First-principles data

r2SCAN+rVV10 gives a surface Ta atom (bonded to 10 Ta, and to O of the adsorbate; level with the adsorbate-free surface's top heavy atom; one of 2 alike) beside reacted EtOH (split into C2H5O (on Ta) and H (on Ta)) on clean Ta(110) (coverage 0.81 per nm²) (remark: other products may be lower) a minimum bond distance r_min(Ta–Ta) of 2.79 Å, a max. Ta-Ta bond distance of 3.31 Å and a d(Ta–O_ads) of 2.22 Å.